Computed values

β-Ga2O3 (C2/m), bromine at the oxygen position (Br_O), charge +2, spin 1/2, on the O site with 3 Ga at a mean 1.91 Å, about C1 symmetry, nucleus: Br with 3 Ga at 2.48 to 2.64 Å and 2 O at 2.51 to 2.81 Å, part of the defect, 2.51 Å from the atom with the most spin
functional: hybrid DFT (HSE06)
remark: this charge is never the stable one; the isotropic part lacks core polarization
isotropic hyperfine coupling constant a_iso of ⁷⁹Br: 352 MHz
anisotropic ⁷⁹Br hyperfine constant b (A∥ = a + 2b): 244 MHz